[r2SCAN+D3(BJ)-ATM] Ba2AgCuTe2F2 [P-4m2]: formation energy = -2.2 eV per atom
[GGA-PBEsol] SnZrTiC [P-6m2, no. 187]: formation energy = -0.8 eV per atom